With PBE+D3(BJ), we obtain for a free-standing 2D crystal of monoclinic ZnPTe$_3$ (space group C2/m) (1 layer thick) a heat of formation of 0.08 eV/atom.